DFT results

Q: What does scalar-relativistic Hartree-Fock give for the isolated neutral H–K diatomic system (lowest electronic state found, head-on collision, by centre-of-mass energy) (remark: not checked against measurements)?
A: The distance of closest approach (at 1000 eV) is 0.1304 Å and the distance of closest approach (at 3000 eV) is 0.0615 Å.

Task: estimate the scalar-relativistic ωB97M-V result for an isolated pair of neutral Al and Xe atoms (lowest electronic state found, head-on collision, by centre-of-mass energy) (remark: not checked against measurements).
Answer: distance of closest approach (at 1000 eV) 0.553 Å and distance of closest approach (at 3000 eV) 0.3698 Å

Q: What does scalar-relativistic LDA give for the isolated neutral Fe–Ag diatomic system (lowest electronic state found, head-on collision, by centre-of-mass energy) (remark: not checked against measurements)?
A: The distance of closest approach (at 1000 eV) is 0.604 Å and the distance of closest approach (at 3000 eV) is 0.4292 Å.

Task: estimate the scalar-relativistic Hartree-Fock result for the isolated neutral Ar–Rh diatomic system (lowest electronic state found, head-on collision, by centre-of-mass energy) (remark: not checked against measurements).
Answer: distance of closest approach (at 1000 eV) 0.568 Å and distance of closest approach (at 3000 eV) 0.3878 Å

Q: What does scalar-relativistic PBE0 give for an isolated pair of neutral Xe and W atoms (lowest electronic state found, head-on collision, by centre-of-mass energy) (remark: not checked against measurements; lacks spin-orbit coupling, which matters here)?
A: The distance of closest approach (at 1 eV) is 2.495 Å, the distance of closest approach (at 3 eV) is 2.214 Å, the distance of closest approach (at 10 eV) is 1.886 Å, the distance of closest approach (at 30 eV) is 1.602 Å and the distance of closest approach (at 100 eV) is 1.291 Å.

Task: estimate the scalar-relativistic Hartree-Fock result for the isolated neutral Pd–Au diatomic system (lowest electronic state found, head-on collision, by centre-of-mass energy) (remark: not checked against measurements).
Answer: distance of closest approach (at 1000 eV) 0.745 Å and distance of closest approach (at 3000 eV) 0.548 Å

Q: What does scalar-relativistic r2SCAN give for the isolated neutral Ba–Au diatomic system (lowest electronic state found, head-on collision, by centre-of-mass energy) (remark: not checked against measurements)?
A: The distance of closest approach (at 1 eV) is 2.053 Å, the distance of closest approach (at 3 eV) is 1.961 Å, the distance of closest approach (at 10 eV) is 1.777 Å, the distance of closest approach (at 30 eV) is 1.549 Å, the distance of closest approach (at 100 eV) is 1.277 Å and the distance of closest approach (at 300 eV) is 1.034 Å.

Task: estimate the scalar-relativistic PBE0 result for the isolated neutral Tc–Pb diatomic system (lowest electronic state found, head-on collision, by centre-of-mass energy) (remark: not checked against measurements).
Answer: distance of closest approach (at 300 eV) 0.995 Å, distance of closest approach (at 1000 eV) 0.748 Å and distance of closest approach (at 3000 eV) 0.547 Å

Q: What does scalar-relativistic ωB97M-V give for the isolated neutral O–Au diatomic system (lowest electronic state found, head-on collision, by centre-of-mass energy) (remark: not checked against measurements)?
A: The distance of closest approach (at 1 eV) is 1.504 Å, the distance of closest approach (at 3 eV) is 1.435 Å, the distance of closest approach (at 10 eV) is 1.301 Å, the distance of closest approach (at 30 eV) is 1.129 Å, the distance of closest approach (at 100 eV) is 0.904 Å and the distance of closest approach (at 300 eV) is 0.697 Å.

Q: What does scalar-relativistic ωB97M-V give for an isolated pair of neutral Br and Au atoms (lowest electronic state found, head-on collision, by centre-of-mass energy) (remark: not checked against measurements)?
A: The distance of closest approach (at 1000 eV) is 0.699 Å and the distance of closest approach (at 3000 eV) is 0.513 Å.

Q: What does scalar-relativistic CCSD(T) give for the isolated neutral Ne–Ca diatomic system (lowest electronic state found, head-on collision, by centre-of-mass energy) (remark: not checked against measurements)?
A: The distance of closest approach (at 1 eV) is 2.014 Å, the distance of closest approach (at 3 eV) is 1.709 Å, the distance of closest approach (at 10 eV) is 1.418 Å, the distance of closest approach (at 30 eV) is 1.141 Å, the distance of closest approach (at 100 eV) is 0.817 Å and the distance of closest approach (at 300 eV) is 0.594 Å.

Task: estimate the scalar-relativistic r2SCAN result for the isolated neutral Ag–Sn diatomic system (lowest electronic state found, head-on collision, by centre-of-mass energy) (remark: not checked against measurements).
Answer: distance of closest approach (at 1000 eV) 0.716 Å and distance of closest approach (at 3000 eV) 0.518 Å

Q: What does scalar-relativistic CCSD(T) give for the isolated neutral C–Pb diatomic system (lowest electronic state found, head-on collision, by centre-of-mass energy) (remark: not checked against measurements)?
A: The distance of closest approach (at 300 eV) is 0.677 Å, the distance of closest approach (at 1000 eV) is 0.4648 Å and the distance of closest approach (at 3000 eV) is 0.3072 Å.

Task: estimate the scalar-relativistic Hartree-Fock result for the isolated neutral Na–Bi diatomic system (lowest electronic state found, head-on collision, by centre-of-mass energy) (remark: not checked against measurements).
Answer: distance of closest approach (at 1000 eV) 0.557 Å and distance of closest approach (at 3000 eV) 0.3832 Å

Task: estimate the scalar-relativistic LDA result for the isolated neutral Lu–Os diatomic system (lowest electronic state found, head-on collision, by centre-of-mass energy) (remark: not checked against measurements; lacks spin-orbit coupling, which matters here).
Answer: distance of closest approach (at 1 eV) 1.690 Å, distance of closest approach (at 3 eV) 1.644 Å, distance of closest approach (at 10 eV) 1.538 Å, distance of closest approach (at 30 eV) 1.388 Å and distance of closest approach (at 100 eV) 1.177 Å

Task: estimate the scalar-relativistic ωB97M-V result for the isolated neutral Na–Zn diatomic system (lowest electronic state found, head-on collision, by centre-of-mass energy) (remark: not checked against measurements).
Answer: distance of closest approach (at 1 eV) 2.186 Å, distance of closest approach (at 3 eV) 1.835 Å, distance of closest approach (at 10 eV) 1.432 Å, distance of closest approach (at 30 eV) 1.133 Å, distance of closest approach (at 100 eV) 0.873 Å and distance of closest approach (at 300 eV) 0.647 Å